ωB97M-V/SMD//B3LYP-D4 predicts that the aqueous cleavage of the Ge-Si bond of GeH2(OH)-SiH3 (a cluster model of SiGe) by OH⁻ with N(CH3)4⁺ (3 further explicit waters, etchant at 1 mol/L, its parts already together, associative path) (remark: this method missed its lab check) has an electronic energy of the product complex relative to the separated reactants of -65.6 kJ/mol.
DD-RSH-CAM gives a niobium-for-cadmium substitution in zinc-blende CdTe [F-43m, No. 216] a lowest stable charge of 0.00 e.
HSE06 predicts that a molybdenum-for-gallium substitution in wurtzite GaN (charge +1, spin 1, about C3v symmetry, nucleus: Ga with 4 N at 1.93 to 1.98 Å, 3.24 Å from the atom with the most spin, mean of 6 alike) (remark: the isotropic part lacks core polarization) has an isotropic ⁶⁹Ga hyperfine coupling a of 40.9 MHz and an axial ⁶⁹Ga hyperfine coupling b (A∥ = a + 2b) of 2.46 MHz.
PBEsol on r²SCAN geometries predicts that one impact of a neutral 50 eV Ar atom on hydroxylated α-cristobalite SiO2(101) with 4.9 nm⁻² single (≡Si–OH) silanols (incident along the surface normal, on a trajectory passing 0.60 Å from the H atom 0.1 Å above the top and 1.31 Å from the O atom 0.3 Å below the top, substrate at 0 K) (remark: not checked against measurements; a longer run might end differently; the slab is thin for this impact; one trajectory, not a mean) has a lasting energy change (of the relaxed slab holding the Ar and whatever left it, at rest, over the untouched slab and the free projectile) of 6.25 eV.
HSE06 on r²SCAN geometries gives a Ga atom (bonded to 5 O; 3.97 Å from the defect) at an O vacancy holding one H (charge -1; as H on metal; the missing O was bonded to 2 Ga and 1 Zn; nearest metals Ga at 1.7 Å, Zn at 1.9 Å, Ga at 2.5 Å, Zn at 3.2 Å and Ga at 3.3 Å) in amorphous In-Ga-Zn oxide (In:Ga:Zn = 1:3:6) (remark: such values missed their lab check; a learned potential made the glass; it may ionize in a larger cell; metals trap two of the electrons, and in HSE06 such forms are almost never as stable as charge +1) a quadrupole coupling C_Q of ⁷¹Ga of -20.5 MHz.
r2SCAN predicts that Sn at the (10-13)[1-210] symmetric tilt grain boundary of hcp Ru (on the Ru site under the strongest compression, 1 solute/0.67 nm²) (remark: this method missed its lab check) has a segregation energy from a substitutional site in bulk Ru (negative if bound) of -0.20 eV.
PBE0-D3(BJ)/SMD//B3LYP-D4 with no outer waters predicts that the reaction [TaO(OH)4(H2O)]⁻(aq) + C6H6O3(aq) ⇌ [TaO(C6H5O3)(OH)3]⁻(aq) + 2 H2O (ligand, in any protonation state: maltolate) (remark: not checked against measurements, and ωB97M-V/SMD's mean absolute error on binding constants is 9.3 log units) has a log10 of the equilibrium constant at 25 °C of 8.3.
PBEsol predicts that the band of the bend of OH bonded to Si (one mode per cell) at the reacting site after the step O-H* + SiMe3(NMe2) → O-SiMe3* + HNMe2 on (0001) surface of β-Si3N4 bearing 6.0 OH and 6.0 NH per square nanometer (cell area 1.5 nm²) (remark: not checked against measurements; the product may have lower forms) has an infrared intensity (per cell, field normal to the surface) of 64 km/mol.
r²SCAN+rVV10 gives the reaction Si-O + H2 → Si-H + H-O of one molecule with one Si-O bond in amorphous Zn2SiO4 (at one 1.61 Å bond picked as typical, with the attacked Si bonded to 4 O, and the leaving O to 1 Si and 2 Zn at angles of 118° and 148° to the bond, at the transition state) (remark: a learned potential made the glass; other bonds change too; reducing the cations instead may be far more favourable; the highest of 2 saddles; the attacked bond doesn't fully break; a higher saddle may lie on the way) a Bader charge of the attacked Si of 3.15 e, a Bader charge of the leaving O of -1.37 e, a Bader charge of the molecule's attacking H of -0.62 e and a Bader charge of the transferred H of 0.61 e.
RPBE on r²SCAN geometries gives a molybdenum interstitial defect in C2SiTi3 [P63/mmc, No. 194] (remark: not checked against measurements) a solution energy (against bulk Mo) of 2.11 eV.
r²SCAN+rVV10 predicts that the reaction GaCH3(g) → GaCH3* (adsorption of a growth species) on clean InN(000-1)-2×2 with In adatoms (1.30 nm² cell) (remark: not checked against measurements; a bond of the slab itself opens) has an adsorption energy (negative if bound) of -4.14 eV.
PBEsol on HSE06 geometries gives a tin-for-magnesium substitution in periclase (MgO) (charge +1, spin 1/2, about Oh symmetry, nucleus: Mg with 6 O at 2.06 to 2.11 Å, 4.25 Å from the atom with the most spin, mean of 6 alike) (remark: this charge is never the stable one; the isotropic part lacks core polarization) an isotropic ²⁵Mg hyperfine coupling a of -6.73 MHz and an axial ²⁵Mg hyperfine coupling b (A∥ = a + 2b) of -0.32 MHz.
harmonic transition-state theory on r²SCAN+rVV10//rev-vdW-DF2 gives the reaction Ni(CH2CHCH2)(Cp)* → Ni(CH2CCH2)(Cp)* + H* on Ni-terminated δ-Ni2Si(100) (axes b < a < c) precovered with 4.8 I per nm² (surface cell area 1.05 nm²) (remark: the same calculation in rev-vdW-DF2 missed its lab check on clean surfaces' barriers; the barrier may be too high, as the path starts above the reactants' lowest state; the layer rearranges into a higher form than its reference, and a lower one may exist; a lower path may have been missed; may be too fast, as any rise to the separated fragments isn't counted) a log10 of the forward rate constant in s⁻¹ (200 °C) of 2.1, a log10 of the forward rate constant in s⁻¹ (300 °C) of 4.1 and a log10 of the forward rate constant in s⁻¹ (400 °C) of 5.4.
optB88-vdW//rev-vdW-DF2 gives Al(CH3)Cl2 on Co(0001) (remark: the same calculation in rev-vdW-DF2 missed its lab check; a bond is so stretched that an adsorbate may be little more than its pieces; some starts fell apart, so it may be short-lived) an adsorption energy (negative if bound) of -1.79 eV and a formation energy (against Al(s), CH4(g), HCl(g) and H2(g)) of -3.57 eV.
G0W0@r²SCAN + r²SCAN relaxation energies gives a carbon-for-magnesium substitution in rutile F2Mg [P42/mnm, No. 136] (remark: the host's gap may be too narrow; not converged with the cell's size; not checked against measurements) a transition level above valence band (+2/+1) of 6.23 eV, a transition level above valence band (+1/0) of 6.01 eV and a transition level above valence band (0/-1) of 8.46 eV.
RPBE on r²SCAN geometries predicts that Fe on Si's site in RhSi [Pnma] (remark: not checked against measurements) has a solution energy (against bulk Fe and bulk Si) of 2.57 eV.